1. orthorhombic Zn2InTaN4 [No. 31]: r2SCAN meta-GGA Ta 5d orbital occupancy per atom 2.8, VBM-referenced center of mass of the occupied Ta 5d partial DOS -3.09 eV, N 2p orbital occupancy per atom 4.4, VBM-referenced center of mass of the occupied N 2p partial DOS -2.43 eV
2. cubic ScCo4Ru [No. 216]: r2SCAN with spin–orbit coupling orbital moment per Sc atom (M ∥ a) -0.018 μB, orbital moment per Co atom (M ∥ a) 0.085 μB, orbital moment per Ru atom (M ∥ a) 0.071 μB